Computed values

At the vdW-DF-C09 level, rhombohedral SbGaSeTe2 (space group R3m) (P = 1 GPa) shows an average volume per atom of 27.0 A^3/atom.

According to GGA-PBEsol, cubic ordered K0.5Rb0.5UO3 (space group Fm-3m) has an average volume per atom of 15.9 A^3/atom.

According to HSE06, Mg6MnO8 (space group Fm-3m) (+1% uniaxial strain along [001], other dimensions held) has a largest on-site spin moment of 2.984 μB.

According to r²SCAN-L, BaV5O8 (space group P4/m) has an average volume per atom of 10.8 A^3/atom.

At the MACE-MPA-0 (machine-learned potential) level, Cr2Pt2AgAu3 (space group Fmmm) (remark: without LO-TO splitting) shows a highest optical phonon frequency at Γ of 209 cm-1.

At the CHGNet 0.3.0 (machine-learned potential) level, La3Cu2O7 (space group I4/mmm) shows a compression modulus of 153 GPa.

At the r²SCAN level, trigonal InSnO3 (space group P-31m) shows a m_h* (harmonic average over directions) of 0.833 m_0, a VRH shear modulus G of 31.19 GPa, an isotropic Young's modulus in the Voigt–Reuss–Hill (VRH) scheme of 84.07 GPa, an elastic stiffness coefficient c11 of 173.2 GPa and an elastic stiffness coefficient c12 of 71.92 GPa.

According to GGA-PBEsol, MgZnO2 (space group C2/m) (at 4 GPa) has a m_h* (harmonic average over directions) of 1.022 m_0.

According to r²SCAN, cubic MgTaRuCu (space group F-43m) has an elastic stiffness coefficient c44 of 84.81 GPa, a ν_VRH of 0.356, a longitudinal wave velocity of the polycrystalline aggregate of 4.913 km/s, a speed of sound (shear waves, polycrystal) of 2.324 km/s and a Debye temperature derived from elastic moduli of 315.7 K.

According to GGA-PBEsol, HfZrTi2Pd2 (space group I4/mmm) (I4/mmm order with 80% unlike pairs) has an average volume per atom of 17.3 A^3/atom.

At the PBEsol+DMFT level, MnMo (space group P4/nmm) (remark: not the ground state) shows a calculated energy band gap of 0.00 eV.

According to r²SCAN, monoclinic Zr4Ta2SiC4 (space group C2/m) has an average volume per atom of 14.6 A^3/atom.

According to HSE06, monoclinic MgMn3SeSTe2 (space group Cm) has a largest on-site spin moment of 4.542 μB.

According to PET-OMat-S (machine-learned potential), cubic ordered Mg0.5Zn0.5Sc2Se4 (space group F-43m) has a formation enthalpy of -1.49 eV atom⁻¹.

At the HSE06 level, tetragonal ordered Si0.5Ge0.5 (space group P-4m2) (+1.5% equibiaxial strain in (100), other strain components zero) shows an energy at which optical absorption first reaches 10 per micrometre of 2.613 eV, a reflectance (589 nm) of 35.27 %, a RI at 589 nm of 3.924, an absorption index k at 589 nm of 0.042, a RI at 193 nm of 1.104 and an absorption index k at 193 nm of 2.883.

At the GGA-PBEsol level, orthorhombic Pb2ScTaO6 (space group Pmm2) shows an average volume per atom of 13.6 A^3/atom.

According to WC, trigonal ZrCo2Sb2 (space group P-3m1) (P = 1.5 GPa) has a density of states N(E) averaged over approximately E_F ± 0.2 eV of 0.787 states/eV per atom.

According to LDA, trigonal Sc9Al3SO2 (space group P-3m1) has a density of states N(E) averaged over approximately E_F ± 0.4 eV of 0.705 states/eV per atom.

According to PBEsol+SOC, hexagonal NpAlGa (space group P6/mmm) (P6/mmm-ordered, unlike-pair fraction 40%) has a total magnetic moment per atom of 1.03 μB/atom.

According to rev-vdW-DF2, tetragonal Ni2Al3 (space group I4/mmm) has a density of states N(E) averaged over approximately E_F ± 0.2 eV of 0.271 states/eV per atom.

At the MS-PBEl level, KSmSe2 (space group R-3m) (on the lattice of KSmTe2) shows a density of states N(E) averaged over approximately E_F ± 0.2 eV of 1.299 states/eV per atom, a mean magnitude of the group velocity on the Fermi surface of 0.402 10⁵ m/s, a spin polarisation near the Fermi level of 99.74 % and a largest on-site spin moment of 5.203 μB.

At the r²SCAN level, cubic NpSe (space group Pm-3m) (remark: doubtful) shows an elastic stiffness coefficient c11 of 106.0 GPa, an elastic stiffness coefficient c12 of 98.58 GPa and an elastic stiffness coefficient c44 of -10.14 GPa.

At the PET-OMat-S (machine-learned potential) level, tetragonal TiCo4Al3 (space group I4/mmm) shows a compression modulus of 177 GPa.

According to GLLB-SC, cubic BeZn3Se4 (space group P-43m) ([001] axis strained uniaxially by -1.5%) has a m_h* (harmonic average over directions) of 0.454 m_0.

At the LAK level, cubic Cu3PO4 (space group P-43m) shows a density of states N(E) averaged over approximately E_F ± 0.2 eV of 0.191 states/eV per atom.

At the r²SCAN+rVV10 level, orthorhombic ordered GeS0.5Se0.5 (space group Pmc2_1) shows an average volume per atom of 22.3 A^3/atom.

At the HSE06 level, tetragonal Ta4VTi5 (space group P4/mmm) shows a density of states N(E) averaged over approximately E_F ± 0.2 eV of 1.532 states/eV per atom.

Experimentally, unstrained SeO2 (downeyite, P42/mbc) has a density of 4.161 g/cm³ (X-ray). According to r²SCAN+D3(BJ), γ-SeO2 (space group Pmc2_1) (-3% (001) biaxial strain) has an a of 4.931 Å, a b-axis length of 4.355 Å, a lattice constant c of 15.20 Å, a D_calc of 4.516 g cm⁻³, an average nearest-neighbor distance ⟨d_NN⟩ of 1.690 Å and a shortest O–neighbor distance in the first coordination shell of 1.636 Å.

In the lab, unstrained Nb2N (phase not stated) shows a band gap of 0 eV (a metal, no gap). At the vdW-DF3-opt2 level, tetragonal Nb2N (space group I4_1/amd) (with the lattice vectors of Mo2N) shows a calculated energy band gap of 0.00 eV.

At the GGA-PBEsol level, tetragonal Ta2FeIr2NiZn2 (space group P-4m2) shows an a of 4.012 Å, a lattice constant c of 6.836 Å, a D_calc of 14.96 g cm⁻³ and an average nearest-neighbor distance ⟨d_NN⟩ of 2.618 Å.

At the rev-vdW-DF2 level, monoclinic ordered Zr0.5Ti0.5Te2 (space group P2/m) (-2.4% (100) biaxial strain) shows an E(ε) − E(0) of 9.081 meV atom⁻¹ and an average of the two in-plane principal stresses (tension taken as positive) of -2.189 GPa.

At the r²SCAN level, rhombohedral Ba2SbBr (space group R-3m) shows a formation enthalpy of -1.85 eV atom⁻¹.